Ba2ZnS3 (Pnma, #62) was studied in r2SCAN+rVV10, where its rigidity modulus equals 28 GPa and its Young modulus equals 72 GPa. Within r2SCAN, Sc3Ni4Ge4 (Immm, #71) is found to have a rigidity modulus of 86 GPa and a Young modulus of 213 GPa. Within r2SCAN, MnCoGe (P63mc) is found to have a rigidity modulus of 61 GPa and a Young modulus of 158 GPa. Within r2SCAN+rVV10, Ca3Rh2Bi3 (Cmcm, #63) is found to have a rigidity modulus of 30 GPa and a Young modulus of 77 GPa. Within r2SCAN, Sc3Ir2In3 (P-62m, #189) is found to have a rigidity modulus of 49 GPa and a Young modulus of 129 GPa. Y4Ni3Al (Pmm2, #25) was studied in r2SCAN, where its rigidity modulus equals 24 GPa and its Young modulus equals 64 GPa. BaAg2Au3 (Cmcm) was studied in r2SCAN, where its rigidity modulus equals 20 GPa and its Young modulus equals 55 GPa. MnNi3Ga (Cmmm, #65) was studied in r2SCAN, where its rigidity modulus equals 82 GPa and its Young modulus equals 212 GPa. Within r2SCAN, LiMgPdSn-type VFeCoAl is found to have a rigidity modulus of 125 GPa and a Young modulus of 304 GPa. Within r2SCAN, Rh3Sb (Pm-3m, #221) is found to have a rigidity modulus of 113 GPa and a Young modulus of 291 GPa. Sr2LaO3 (Immm, #71) was studied in r2SCAN, where its rigidity modulus equals 60 GPa and its Young modulus equals 152 GPa. Within r2SCAN+U, Ni34Zr3O40 (I4/mmm, #139) is found to have a rigidity modulus of 94 GPa and a Young modulus of 242 GPa. CaNiPd3O8 (R-3m, #166) was studied in r2SCAN, where its rigidity modulus equals 46 GPa and its Young modulus equals 117 GPa. Within r2SCAN, Ti3Se4 (C2/m) is found to have a rigidity modulus of 43 GPa and a Young modulus of 107 GPa. Within r2SCAN, inverse perovskite Yb3PbO is found to have a rigidity modulus of 49 GPa and a Young modulus of 118 GPa. Within r2SCAN, V7Mo (R-3m) is found to have a rigidity modulus of 30 GPa and a Young modulus of 85 GPa. Within r2SCAN, rock-salt LuS (Fm-3m, #225) is found to have a rigidity modulus of 48.9 GPa and a Young modulus of 128 GPa. Ra2Cu3O5 (Cmmm, #65) was studied in r2SCAN+U, where its rigidity modulus equals 46 GPa and its Young modulus equals 119 GPa. Pt2MnSi (Cmcm, #63) was studied in r2SCAN, where its rigidity modulus equals 65 GPa and its Young modulus equals 174 GPa. Within r2SCAN+rVV10, BaSi7P10 (P1) is found to have a rigidity modulus of 43 GPa and a Young modulus of 104 GPa. AcGaN (R-3m, #166) was studied in r2SCAN+rVV10, where its rigidity modulus equals 44 GPa and its Young modulus equals 114 GPa. Within r2SCAN+rVV10, RbBiS2 (R-3m, #166) is found to have a rigidity modulus of 25 GPa and a Young modulus of 63 GPa. YCuSb2 (P4/nmm, #129) was studied in PBEsol, where its rigidity modulus equals 35 GPa and its Young modulus equals 91 GPa. Within r2SCAN+rVV10, PdAsSe (P213, #198) is found to have a rigidity modulus of 41 GPa and a Young modulus of 110 GPa.